Computed values

Q: What does ωB97M-V/SMD//B3LYP-D4 with no outer waters give for the aqueous conversion of [Zr(C7H5O3)(OH)3(H2O)2] (distorted octahedral, singlet, ligand bound by 1 carboxyl O, protonated at phenolic O) to [Zr(C7H5O3)(OH)3(H2O)] (octahedral, singlet, ligand bound by 1 carboxyl O and 1 phenolic O, protonated at carboxyl O) (balanced by liquid water; ligand, in any protonation state: salicylate) (remark: not checked against measurements)?
A: The change in standard Gibbs free energy at 25 °C is 6.3 kJ mol⁻¹.

Task: estimate the r2SCAN-D4/SMD//B3LYP-D4 with no outer waters result for the aqueous conversion of [WO3(C2H4NO2)(C2H5NO2)]⁻ (distorted octahedral, singlet, ligand bound by 1 amine N and 2 carboxyl O, protonated at amine N) to [WO2(C2H4NO2)(C2H5NO2)(OH)2]⁻ (octahedral, singlet, ligand bound by 1 amine N and 1 carboxyl O, protonated at amine N) (balanced by liquid water; ligand, in any protonation state: glycinate) (remark: not checked against measurements).
Answer: change in standard Gibbs free energy at 25 °C 15.1 kJ mol⁻¹

Task: estimate the r2SCAN-D4/SMD//B3LYP-D4 with no outer waters result for the aqueous conversion of [TeO2(H3SiO4)(OH)3]²⁻ (octahedral, singlet, ligand bound by 1 O, protonated at O ×3) to [TeO3(H3SiO4)(OH)]²⁻ (trigonal bipyramidal, singlet, ligand bound by 1 O, protonated at O ×3) (balanced by liquid water; ligand, in any protonation state: silicate) (remark: not checked against measurements).
Answer: change in standard Gibbs free energy at 25 °C 14.4 kJ mol⁻¹

Q: What does ωB97M-V/SMD//B3LYP-D4 with no outer waters give for the aqueous conversion of [Ba(C4H4O6)(H2O)6] (distorted tricapped trigonal prismatic, singlet, ligand bound by 2 alcohol OH and 1 carboxyl O, protonated at coordinated alcohol O ×2) to [Ba(C4H4O6)(H2O)5] (dodecahedral, singlet, ligand bound by 2 alcohol OH and 1 carboxyl O, protonated at coordinated alcohol O ×2) (balanced by liquid water; ligand, in any protonation state: L-tartrate) (remark: not checked against measurements)?
A: The change in standard Gibbs free energy at 25 °C is -2.4 kJ mol⁻¹.